Crystal  Symmetry  Functional  Theoretical direct gap E_g,dir [eV]
orthorhombic C₁₀H₆N₄O₄  Fmmm, orthorhombic  vdW-DF3-opt1  1.837